Calculated properties

## Zr4BN2 (Cmmm, no. 65)
r2SCAN results
density ρ: 6.58 g/cm3
energy above the convex hull of competing phases: 31 meV/atom
E_coh: 6.87 eV/atom
DOS at E_F: 0.27 per eV per atom

## Er3Au4Al4 (Immm, no. 71)
r2SCAN results
density ρ: 10.76 g/cm3
energy above the convex hull of competing phases: -9 meV/atom
DOS at E_F: 0.46 per eV per atom

## BaSn2Bi (Cm, no. 8)
r²SCAN+rVV10 results
density ρ: 7.47 g/cm3
energy above the convex hull of competing phases: 33 meV/atom
E_coh: 3.47 eV/atom
DOS at E_F: 0.45 per eV per atom

## ScV2O6 (Cm, no. 8)
r²SCAN+U results
density ρ: 3.35 g/cm3
energy above the convex hull of competing phases: 56 meV/atom